LDA run on Ge4SSeTe2 in Pm, monoclinic (remark: doubtful) finished: orientationally averaged effective hole mass (harmonic average) = 0.402 mₑ
GGA-PBEsol run on RbAuO2 (100) surface in Cmcm, orthorhombic, 4.7 Å thin film finished: CBM depth below vacuum = 1.66 eV
HSE run on wurtzite CdS in P63mc, (11-20) surface, 8.4 Å film finished: computed direct band gap = 2.842 eV [experiment: bulk CdS (hexagonal, P63mc): band gap 2.42 eV]
PBEsol+SOC run on rhombohedral bismuth (0001) surface, 11.6 Å thin film finished: workfunction = 3.88 eV [experiment: Bi (rhombohedral, R-3m): work function 4.4 eV (photoelectric)]
r2SCAN+rVV10 run on SnSb2Se2Te2 in R3m, rhombohedral, 2D form, 1L finished: cleaving energy = 0.31 J m-2
SevenNet-0 (machine-learned potential) run on Te2TiO6 in P2_1/c, monoclinic finished: average volume per atom = 17.6 Å³ per atom
MACE-MPA-0 (machine-learned potential) run on Al6PN2As3 in P31m, trigonal finished: formation energy from the elements = -0.62 eV/atom
r²SCAN run on zinc-blende ZnS in F-43m, Ga substituting for Zn, 1 in 16 finished: lattice parameter a = 5.414 Å, ⟨d⟩ from the doped site to its 4 NNs = 2.466 Å, volumetric strain based on volume per atom = 1.657 %
r²SCAN run on Pt3Hg in Pm-3m finished: N(E) within ~0.4 eV of E_F = 0.845 states/eV per atom
GGA-PBEsol run on SnSi7C8 in Cm, monoclinic, indium substituting for silicon (site 5 of 7), 1/14 substitution (remark: doubtful) finished: total spin magnetic moment of the cell = 0.085 μB, highest spin magnetic moment among all atomic sites = 0.017 μB
r2SCAN+D3(BJ) run on NbWMo2Se8 in P-6m2, hexagonal, arsenic substituting for selenium (site 4 of 4), 1/24 substitution finished: lattice parameter a = 3.345 Å, c lattice constant = 25.71 Å, ⟨d⟩ from the doped site to its 3 NNs = 2.530 Å, volumetric strain based on volume per atom = -0.413 %
PBE+D3(BJ) run on stannic oxide (0001) surface in P3_121, trigonal, 6.3 Å thin film finished: CBM depth below vacuum = 6.19 eV [experiment: SnO2 (P42/mnm): electron affinity 4.9 eV]
GGA-PBEsol run on nickel monoaluminide, (110)-oriented slab, ~8 Å thick, outermost Al replaced by Si finished: workfunction = 5.07 eV
GGA-PBE run on GaAlN2 (11-20) surface in P3m1, trigonal, 9.4 Å thin film finished: computed electronic band gap = 2.39 eV
GGA-PBEsol run on Ge2SiN4 in Pm finished: lattice parameter a = 7.908 Å, b lattice parameter = 3.024 Å, c lattice constant = 7.913 Å, mass density = 4.646 g cm⁻³, mean nearest-neighbour distance = 1.786 Å, β angle of the conventional unit cell = 120.0 deg
GGA-PBE run on orthorhombic dicobalt phosphide (001) surface, 6.5 Å thin film finished: workfunction = 4.69 eV
rev-vdW-DF2 run on 2H-molybdenum diselenide in P6_3/mmc, hexagonal, antimony substituting for molybdenum, 1/8 substitution finished: total spin magnetic moment of the cell = 0.988 μB, highest spin magnetic moment among all atomic sites = 0.234 μB
SevenNet-l3i5 (machine-learned potential) run on InGaP2N4O2 in P1, triclinic finished: transverse elastic wave velocity in the polycrystal = 3.436 km s⁻¹, Debye temperature from elastic constants = 487.6 K
MACE-MPA-0 (machine-learned potential) run on B20 iron monosilicide finished: average volume per atom = 10.7 Å³ per atom
r²SCAN run on NbReSi in P31m, trigonal finished: N(E) within ~0.4 eV of E_F = 0.539 states/eV per atom
rev-vdW-DF2 run on W4SeTe7 in P3m1, trigonal, iron substituting for tungsten (site 2 of 4), 1/12 substitution finished: substitutional energy = 1.40 eV
AM05 run on TiZrCN in R3m, rhombohedral finished: N(E) within ~0.4 eV of E_F = 0.303 states/eV per atom
PBE+D3(BJ) run on Au4Br3Cl in Imm2 finished: formation energy from the elements = -0.17 eV/atom
GGA-PBEsol run on MnNbP2 in P-3m1, (10-10) surface, 5.6 Å film finished: N(E) within ~0.2 eV of E_F = 0.759 states/eV per atom, near-E_F spin polarization = -26.43 %, highest spin magnetic moment among all atomic sites = 2.615 μB